r²SCAN gives Li4GeTcO6 [C2, No. 5] a net spin moment of 0.0 μ_B/atom. r²SCAN predicts that Ca3Zn3Ga [C2/m, No. 12] has an average Bader charge of Ca of 1.32 e, an average Bader charge of Zn of -1.03 e and an average Bader charge of Ga of -0.87 e.